r²SCAN shifted to the HSE06 gap predicts that KNpF4 (space group Cmmm, #65) has a n_∞ of 1.54, an optical permittivity ε_opt of 2.36, an optical constant n at 589 nm of 1.55, a Δn (long-wavelength limit) of 0.038, a 589 nm birefringence of 0.045 and an Abbe number of 50.

r²SCAN+rVV10 predicts that Cs5Ga3Se7 (space group C2/m, #12) has an occupied Se 4p band centre relative to the VBM of -1.44 eV.

r²SCAN gives PrPd2Al (space group Pnma) a shortest Pd–Al bond length of 2.57 Å and a shortest Pr–Pd bond length of 3.05 Å.

r²SCAN predicts that Li-natrolite (Li2Al2Si3O10·2H2O) has a bulk modulus of 44 GPa.